Simulation summary

formula & case & functional & remark & result \\
\hline
the reaction Co(Cp)* → Co* + (Cp)* on Si-terminated CoSi2(111) precovered with 16.1 Si per nm² & 1.12 nm² cell & r2SCAN+rVV10//rev-vdW-DF2 & this method puts whole depositions too far uphill & energy of reaction with all species adsorbed separately 1.24 eV \\
the reaction CHCHCHCCCHO* + O* → CHCHCHCCCO* + OH* on Ru(10-11) & - & optB88-vdW//rev-vdW-DF2 & not checked against measurements & energy of reaction with all species adsorbed separately 0.84 eV \\
reaction Cu(dmap)2* → Cu(CH3N(CH3)CH2C(CH3)O)(dmap)* + H* on Cu(111) & dmap: 1-dimethylamino-2-propoxide & r2SCAN+rVV10//rev-vdW-DF2 & this method puts whole depositions too far uphill & energy of reaction with all species adsorbed separately 0.08 eV \\
elementary step MoO2(NH)Cl* + H* → MoO2(NH)* + HCl* on β-Mo2N(001) with mixed Mo/N termination & - & r2SCAN+rVV10//rev-vdW-DF2 & this method puts whole depositions too far uphill; the program warned about an electronic state & energy of reaction with all species adsorbed separately 2.29 eV \\
fragmentation Ta(NH2)F4(a) → TaF4(a) + NH2(a) on (10-11)-oriented ε-TaN with nitrogen termination & - & r2SCAN+rVV10//rev-vdW-DF2 & this method puts whole depositions too far uphill & energy of reaction with all species adsorbed separately -0.76 eV \\
porous low-k organosilicate glass (SiCOH) with two methyl groups per three Si atoms (simulated as Si27C18O45H54) & reaction Si-O + HF → Si-F + H-O of one molecule with one Si-O bond, at one 1.63 Å bond picked for a low product, with the attacked Si bonded to 3 O and 1 C, and the leaving O to 2 Si at an angle of 138° to the bond & r2SCAN+rVV10 & this method missed its lab check on reaction energies; the glass is a bond-switching model & reaction energy relative to the gas-phase molecule and the pristine glass (negative = exothermic) -0.67 eV \\
CH4* → CH3* + H* on Rh(111) at a CH3 precoverage of 6.0 nm⁻² & 1.01 nm² cell & optB88-vdW//rev-vdW-DF2 & not checked against measurements; the search may have missed a lower arrangement of the layer & energy of reaction with all species adsorbed separately 0.26 eV \\
reaction Al(hfac)(CH3)2* → Al(hfac)(CH3)* + CH3* on Al-terminated θ-CuAl2(001) & hfac: hexafluoroacetylacetonate & RPBE//rev-vdW-DF2 & this method puts whole depositions too far uphill & energy of reaction with all species adsorbed separately -0.34 eV \\
the reaction CH2CHCH2* → CH2CHCH* + H* on Ir(111) & - & r2SCAN+rVV10//rev-vdW-DF2 & not checked against measurements & energy of reaction with all species adsorbed separately -0.18 eV \\
amorphous HfO2 with 6.7 OH per nm² & reaction O-[C3H9Si]* + Hf(NMe2)4 → O-Hf(NMe2)3* + [C3H9Si]NMe2 (Hf(NMe2)4 = tetrakis(dimethylamido)hafnium) at a full inhibitor layer of hexamethyldisilazane (bound by SiMe3(NHSiMe3) + H* → SiC3H9* + SiC3H11N; 2.5 per nm²), less one molecule per cell,, 1.19 nm² cell & ωB97M-V//r2SCAN+rVV10 & not checked against measurements; one patch of a glass that a learned potential made; other bonds change too & adsorbed-product state energy with respect to the isolated reactants -1.84 eV; reaction energy between isolated reactants and isolated products -0.66 eV \\
reaction Ti(C6H6)* → Ti(cyclo[CCHCHCHCHCH])* + H* on Al-terminated γ-TiAl(110) & - & r2SCAN+rVV10//rev-vdW-DF2 & this method puts whole depositions too far uphill; the energy of spin polarization is rev-vdW-DF2's; the slab's lower magnetic state isn't used & energy of reaction with all species adsorbed separately 0.37 eV \\
CH3CHCH2(ads) → CH3CHCH(ads) + H(ads) on the Mo(321) surface & - & rev-vdW-DF2 & not checked against measurements & energy of reaction with all species adsorbed separately -0.47 eV \\
step Si2H6* + Cl* → SiH3SiH2* + HCl* on TaSi2(10-12) with Si termination & - & rev-vdW-DF2 & not checked against measurements; an adsorbate has partly split & energy of reaction with all species adsorbed separately 1.00 eV \\
dissociation of SiH3Cl* into SiH2Cl* and H* on the Si-terminated TiSi(210) surface (lattice parameters b < c < a) & - & rev-vdW-DF2 & not checked against measurements & energy of reaction with all species adsorbed separately 0.00 eV \\
W(110) with 0.9×10¹⁴ F/cm² on its terrace & etch step *WO2 + *F → WO2F(g) (the W is an adatom, and takes F from the terrace), 1.13 nm² cell & r2SCAN+rVV10 & not checked against measurements; the open-shell product is less sure & net reaction energy after product desorption 5.48 eV; product desorption energy 5.64 eV \\
CH2C(CH2)CCH(a) → CH2C(CH)CCH(a) + H(a) on the (110) face of CsCl-prototype RuSi terminated by both Ru and Si & - & RPBE//rev-vdW-DF2 & not checked against measurements & energy of reaction with all species adsorbed separately 0.48 eV \\
clean TiN(100) & reaction acetone → C3H6O* (in which its C bonds to the surface's N), 1.16 nm² cell & rev-vdW-DF2//r2SCAN+rVV10 & not checked against measurements & adsorbed-product state energy with respect to the isolated reactants -0.64 eV \\
Br loss from SiBr2* to give SiBr* and Br* on the Si-terminated (111) facet of C54-type TiSi2 already carrying 17.6 Si adatoms per nm² & 1.36 nm² cell & optB88-vdW//rev-vdW-DF2 & not checked against measurements; the surface itself rearranges; the layer rearranges into a lower form than its reference; the layer has a lower arrangement that the search missed; the search may have missed a lower arrangement of the layer & energy of reaction with all species adsorbed separately -0.50 eV \\
HCN(ads) → CN(ads) + H(ads) on Si-terminated tetragonal WSi2(112) & - & r2SCAN+rVV10//rev-vdW-DF2 & not checked against measurements; the surface itself rearranges & energy of reaction with all species adsorbed separately 0.04 eV \\
α-AlF3(01-12) with one extra AlF3 formula unit & ligand transfer F* + Sn(acac)2 → acac* + SnF(acac), which hands acac to the added Al atom (originally bonded to 5 F), 1.92 nm² cell & ωB97M-V//r2SCAN+rVV10 & not checked against measurements; the product has a lower form & ΔE (separated reactants → separated products) -0.50 eV; product desorption energy 1.65 eV \\
clean Si(001)-(2×1) surface & reaction SiH2Cl2(g) → SiHCl2* + H* (dissociative adsorption) at facing atoms of two dimer rows (bare Si and bare Si), 2.36 nm² cell & RPBE//r2SCAN+rVV10 & not checked against measurements; a state with two lone dangling bonds may have a lower, spin-polarized form & energy of the product relative to the separated reactants -1.24 eV \\
the reaction CH3C(CH)CH* → CH3CCH* + CH* on Al/Ni-terminated NiAl(110) & - & RPBE//rev-vdW-DF2 & not checked against measurements & energy of reaction with all species adsorbed separately 0.08 eV \\
reaction Sc(CH3NCH2)(N(CH3)2)* → Sc(N(CH3)2)* + CH3NCH2* on Al/Sc-terminated Al3Sc(111) & - & optB88-vdW//rev-vdW-DF2 & this method puts whole depositions too far uphill & energy of reaction with all species adsorbed separately 0.24 eV \\
methyl-functionalized amorphous SiO2 (model of SiOCH) with 2.8 Si-CH3/nm² and 1.4 OH/nm² & reaction O-H* + Hf(NMe2)4 → O-Hf(NMe2)3* + HNMe2 (Hf(NMe2)4 = tetrakis(dimethylamido)hafnium) at a full inhibitor layer of (dimethylamino)trimethylsilane (bound by SiMe3(NMe2) + H* → SiC3H9* + C2H7N; 0.7 per nm²), 1.45 nm² cell & rev-vdW-DF2//r2SCAN+rVV10 & not checked against measurements; one patch of a glass that a learned potential made; the slab may have a lower form & adsorbed-product state energy with respect to the isolated reactants -1.35 eV; reaction energy between isolated reactants and isolated products -0.81 eV \\